Simulation summary

* decomposition of surface-bound CH₂CHCHCH to surface-bound CH₂CHCCH and hydrogen adatom on Ru(101̄5): harmonic transition-state theory on r2SCAN+rVV10//rev-vdW-DF2 (remark: the same calculation in rev-vdW-DF2 missed its lab check on barriers) log10(k1/s⁻¹), forward step, T = 200 °C 9.5, log10(k1/s⁻¹), forward step, T = 300 °C 10.1, log10(k1/s⁻¹), forward step, T = 400 °C 10.6, log₁₀(k_−1/s⁻¹), reverse step, per site with θ = 1 for each reacting adsorbate, T = 300 °C 5.3